Simulation summary

cubic Cs₂TaI₆ (Fm3̄m) was studied in r2SCAN, where its volume equals 44.0 Å³ per atom.

Within rVV10, a neutral S vacancy (site 2 of 6) in Hf3Zr2S6Se4 (P3m1) (45-atom cell, from the pure elements) is found to have a formation energy of 3.67 eV.

Within rev-vdW-DF2, monoclinic Bi₂Sb₂S₂TeSe₃ (Cm) is found to have a density of 6.437 g/cm³, a mean distance to the nearest neighbour of 2.798 Å, a lattice constant a of 19.36 Å, a lattice constant b of 4.110 Å, a lattice constant c of 7.125 Å and a β of the conventional cell of 97.28 °.

Within MACE-MPA-0+D3(BJ) (machine-learned potential), cubic Ti₄Fe₃RuAl₈ (P4̄3m) is found to have a shear modulus (Hill average) of 51.63 GPa, a Young's modulus (Hill average) of 141.9 GPa, a highest zone-centre vibration of the computed cell of 426.1 cm⁻¹, an energy of mixing from TiRuAl2 and TiFeAl2 in the F-43m structure of -0.947 meV/atom, a Poisson's ratio (Hill average) of 0.374 and a longitudinal speed of sound in a polycrystal of 7.043 km/s.

monoclinic PbSnSSe (P2₁/m) was studied in LDA, where its calculated band gap equals 0.47 eV.

A Ga atom occupying a Sn lattice site (Ga_Sn) in monoclinic Ca₃Pd₄Sn₂ (C2/m) (1 in 8) was studied in r2SCAN, where its lattice constant a equals 10.36 Å, its lattice constant b equals 4.508 Å, its lattice constant c equals 8.744 Å, its mean distance from the doped site to its 5 nearest neighbours equals 2.580 Å and its change in volume per atom equals -0.926 %.

tetragonal K₅AuO₂Te (P4/mmm) was studied in MACE-MPA-0 (machine-learned potential), where its volume equals 30.7 Å³ per atom.

Within HSEsol, the (100) surface of Hf2Co2In (P4/mbm) (3.5 Å film) (remark: doubtful: it includes the strain energy of another functional's geometry) is found to have a surface energy of 2.07 J/m².

Within r2SCAN, a Ca atom occupying a Mg lattice site (Ca_Mg) in tetragonal Mg₂YPt₉ (P4/mmm) (1 in 4) is found to have a lattice constant a of 4.026 Å, a lattice constant c of 11.95 Å, a mean distance from the doped site to its 12 nearest neighbours of 2.856 Å and a change in volume per atom of 1.778 %.

Within MS2, tetragonal In₄SiCS₂ (I4̄2m) (remark: doubtful: it includes the strain energy of another functional's geometry) is found to have a formation energy of 0.03 eV per atom.

the tetragonal Ir₃Ni (100) surface (I4/mmm) (7.5 Å film) was studied in LDA, where its density of states within about 0.2 eV of the Fermi level equals 1.605 states/eV per atom.

Within BLYP, a Fe atom occupying a Cu lattice site (Fe_Cu) in orthorhombic PtAgCuAl₃ (Pmm2) (1 in 4) is found to have a density of states within about 0.4 eV of the Fermi level of 0.449 states/eV per atom, a spin polarisation near the Fermi level of -12.11 %, a net spin moment of the cell of 1.479 μB and a largest spin moment on one atom of 1.703 μB.

Within PBEsol, monoclinic CsRb₂Cr₃Se₆ (Cm) (remark: doubtful) is found to have a hole mass (harmonic mean over directions) of 1.711 m_e.

An In atom occupying a Zn lattice site (In_Zn) (site 1 of 2) in rhombohedral AgZn₂Ga (R3m) (12.5% In) was studied in HISS, where its density of states within about 0.4 eV of the Fermi level equals 0.263 states/eV per atom.

Within r2SCAN, hexagonal Y₃RhPd₂Ga₃ (P6̄2m) is found to have a lattice constant a of 7.315 Å, a lattice constant c of 3.766 Å, a density of 7.531 g/cm³, a mean distance to the nearest neighbour of 2.757 Å and a mean distance from Pd to its 9 nearest neighbours of 2.877 Å.

Within r2SCAN+rVV10, the cubic YAl (110) surface (Pm3̄m) (5.0 Å film) is found to have a density of states within about 0.2 eV of the Fermi level of 0.696 states/eV per atom.

A neutral Se vacancy (next to 3 Cr) in Cr3GaHfSe8 (R3m) (26-atom cell) was studied in r2SCAN (remark: doubtful: the moment doesn't fit the electron count, so bands are partly filled on this k-mesh), where its net spin moment of the cell equals 19.86 μB and its largest spin moment on one atom equals 3.427 μB.

Within PET-MAD-S 1.6+D3(BJ) (machine-learned potential), Bi4TeSe3S2 (Cm) is found to have a shear modulus (Hill average) of 21.12 GPa, a Young's modulus (Hill average) of 52.85 GPa, a highest zone-centre vibration of the computed cell of 206.5 cm⁻¹, an energy of mixing from Bi2Te2S and Bi2Se2S in the C2/m structure of 0.922 meV/atom and a Poisson's ratio (Hill average) of 0.251.

Within r2SCAN, the (11-20) surface of CsScS2 (R3m) (9.6 Å film) is found to have an ionization potential of 3.99 eV.

Within BEEF-vdW, In substituting for Zn in MnNi3Zn2 (P4/mmm) (1 in 8) (remark: doubtful: it includes the strain energy of another functional's geometry) is found to have a substitution energy of 0.49 eV.

Within HSE06, hexagonal Sc₁₀Ga₃As₃ (P6̄2m) is found to have a shear modulus (Hill average) of 70.10 GPa, a Young's modulus (Hill average) of 166.1 GPa, an elastic constant C11 of 202.5 GPa, an elastic constant C12 of 53.18 GPa, an elastic constant C13 of 34.26 GPa and an elastic constant C33 of 152.2 GPa.

Within HISS, the orthorhombic V₂WSi₆ (001) surface (C222) (12.7 Å film) is found to have a calculated band gap of 0.00 eV.

Within r2SCAN, In substituting for Sn in Cd3SnSe4 (I-42m) (1 in 4) is found to have a substitution energy of -0.53 eV.

A (110)-oriented film of Hf₅In₃ (about 11 Å thick ({100} on the underlying cubic axes), with Ga for the outermost In) was studied in PBEsol, where its calculated band gap equals 0.00 eV.